{"formula": "chalcopyrite MgSnAs2", "sg": "I-42d", "xc": "AFQMC on cohesion (with the RPA's size correction)", "AFQMC atomization energy per atom [eV atom⁻¹]": 3.128, "fraction of the cohesive energy due to electron correlation [%]": 49}